Calculated properties

Task: estimate the r2SCAN meta-GGA result for LaTa₂Ge₂ (lanthanum tantalum germanide) (I4/mmm).
Answer: ΔH_f -0.6 eV per atom